Formula  Space group  Case  Method  Remark  net reaction energy per atom removed [eV]
fluorinated anatase TiO₂(101) surface bearing 10.3 F per nm²  -  reaction Ti* + 4 F* + 4 SiI4(g) → Ti vacancy + TiI4(g) + 4 SiFI3(g) at a top Ti atom (originally bonded to 4 O and 2 F), 1.16 nm^2 surface supercell  RPBE//r²SCAN+rVV10  r2SCAN+rVV10 missed its lab check on which materials etch  0.54
bulk solid phase of CaF₂  Fm-3m  etch reaction CaF2(s) + H2(g) → CaHF(g) + HF(g)  RPBE//r²SCAN+rVV10  only r2SCAN+rVV10 has a lab check's verdict  5.35
bulk solid phase of SnF₄  I4/mmm  etch reaction SnF4(s) + 3 CH3COOH(g) → SnF(CH3COO)3(g) + 3 HF(g)  ωB97M-V//r²SCAN+rVV10  only r2SCAN+rVV10 has a lab check's verdict  1.27
β-ZrF4(-111)  -  reaction Zr* + 4 F* + 4 SiBr4(g) → Zr vacancy + ZrBr4(g) + 4 SiFBr3(g) at a top Zr atom (originally bonded to 6 F), 1.80 nm² cell  ωB97M-V//r²SCAN+rVV10  r2SCAN+rVV10 missed its lab check on which materials etch  1.45
bulk solid phase of LiF  Fm-3m  etch reaction LiF(s) + CF3COOH(g) → Li(CF3COO)(g) + HF(g)  rev-vdW-DF2//r²SCAN+rVV10  only r2SCAN+rVV10 has a lab check's verdict  2.16
NiCl₂(101̄4) with an extra NiCl₂ formula unit  -  reaction Ni* + 2 Cl* + 2 H(Me2amd)(g) → Ni(Me2amd)2(g) + 2 HCl(g) (Me2amd = N,N'-dimethylacetamidinate) at the added Ni atom (originally bonded to 4 Cl), 1.44 nm^2 surface supercell  r²SCAN+rVV10  this method missed its lab check on which materials etch  1.79
Mo(110) + adatom  -  reaction Mo* + 2 CO(g) → Mo(CO)2(g) at the added Mo atom (originally bonded to 4 Mo), 1.75 nm^2 surface supercell  r²SCAN+rVV10  not checked against measurements  2.21
bulk YF3  Pnma  etch reaction YF3(s) + 2 HBr(g) → YFBr2(g) + 2 HF(g)  r²SCAN+rVV10  -  4.75
GaF₃(011̄2) with an extra GaF₃ formula unit  -  reaction Ga* + 3 F* + 2 Zn(C2H5)2(g) → GaF(C2H5)2(g) + 2 ZnF(C2H5)(g) at the added Ga atom (originally bonded to 6 F), 2.01 nm^2 surface supercell  ωB97M-V//r²SCAN+rVV10  r2SCAN+rVV10 missed its lab check on which materials etch  1.91
CoO(100) at zero adsorbate coverage  -  reaction Co* + 2 CF3COOH(g) → Co vacancy holding 2 H + Co(CF3COO)2(g) at a top Co atom (originally bonded to 5 O), 1.42 nm^2 surface supercell  rev-vdW-DF2//r²SCAN+rVV10  r2SCAN+rVV10 missed its lab check on which materials etch; a structure isn't fully relaxed; its electronic state is in doubt  0.02
sixfold-coordinated site on the α-AlF₃ (011̄2) surface  -  reaction Al* + 3 F* + 2 Sn(acac)2(g) → Al vacancy + AlF(acac)2(g) + 2 SnF(acac)(g) at a top Al atom (originally bonded to 6 F), 1.92 nm^2 surface supercell  r²SCAN+rVV10  this method missed its lab check on which materials etch  4.19
NiF₂ (110)  -  reaction Ni* + 2 F* + HBr(g) → Ni vacancy + NiFBr(g) + HF(g) at a top Ni atom (originally bonded to 5 F), 1.20 nm^2 surface supercell  HSE06-D3(BJ)//r²SCAN+rVV10  r2SCAN+rVV10 missed its lab check on which materials etch  4.43
bulk ScF3  Pm-3m  etch reaction ScF3(s) + 2 PEt3(g) → ScF3(PEt3)2(g)  HSE06-D3(BJ)//r²SCAN+rVV10  only r2SCAN+rVV10 has a lab check's verdict  1.28
fluorinated monoclinic ZrO2(-111), with 18.0 F per nm²  -  reaction Zr* + 4 F* + 2 iPrOH(g) → Zr vacancy + ZrF2(OiPr)2(g) + 2 HF(g) at a top Zr atom (originally bonded to 6 F; already out on the surface, 6.4 Å from its lattice site), in a rebuilt form of the surface, 1.33 nm² cell  rev-vdW-DF2//r²SCAN+rVV10  r2SCAN+rVV10 missed its lab check on which materials etch; the last uptake includes an O atom's return to its site; the surface has many rebuilt forms, and lower ones may exist; the surface is metastable, as it has a lower form  2.73
bulk CdF2  Fm-3m  etch reaction CdF2(s) + 2 HNMe2(g) → Cd(NMe2)2(g) + 2 HF(g)  HSE06-D3(BJ)//r²SCAN+rVV10  only r2SCAN+rVV10 has a lab check's verdict  4.17
CuCl₂ (001)  -  reaction Cu* + 2 Cl* + Htfac(g) → Cu vacancy + CuCl(tfac)(g) + HCl(g) (tfac = trifluoroacetylacetonate) at a top Cu atom (originally bonded to 4 Cl), 1.67 nm^2 surface supercell  HSE06-D3(BJ)//r²SCAN+rVV10  r2SCAN+rVV10 missed its lab check on which materials etch; a lower magnetic state may exist; its electronic state is in doubt  3.35